hybrid DFT (HSE06) predicts that an atomically thin sheet of germanium(II) selenide (GeSe) (uniaxially strained by +1.5% along a shortest lattice vector) has an electron affinity of 3.27 eV. DFT-PBE predicts that an atomically thin sheet of LuNbN2Br2 (remark: doubtful) has an electron affinity of 5.83 eV. DFT (LDA) gives an atomically thin sheet of HfZrS4 an electron affinity of 5.51 eV. DFT (LDA) predicts that an atomically thin sheet of Bi3Sb3SeS2Te6 (biaxial strain ε∥ = +1.6%) (remark: doubtful) has an electron affinity of 4.58 eV. hybrid DFT (HSE06) predicts that a sheet of GdLuBr6 has an electron affinity of 2.97 eV. HSE03 gives a sheet of Sn2Ge2SeTe3 (-0.8% biaxial strain in its plane) (remark: doubtful: the step to a band edge, which was taken from another method's bands, may not hold here) an electron affinity of 3.52 eV. hybrid DFT (HSE06) gives an atomically thin sheet of Sb4S3Se3 (biaxial strain ε∥ = -1%) (remark: doubtful) an electron affinity of 4.30 eV. DFT-PBE predicts that an atomically thin sheet of In2ScSbSe2Te4 (constrained to the Bi2ScSbSe2Te4 lattice) (remark: doubtful) has an electron affinity of 5.23 eV. WC gives an atomically thin sheet of WSSe (biaxial strain ε∥ = +3%) (remark: doubtful) an electron affinity of 3.82 eV. DFT (r2SCAN) gives an atomically thin sheet of calcium dichloride (CaCl2) (biaxial strain ε∥ = -1.2%) an electron affinity of 2.24 eV. rSCAN predicts that an atomically thin sheet of Mo2SSe3 (biaxial strain ε∥ = -0.75%) (remark: doubtful) has an electron affinity of 4.25 eV. rev-vdW-DF2 predicts that an atomically thin sheet of boron nitride (BN) (biaxial strain ε∥ = +1%) has an electron affinity of 1.71 eV.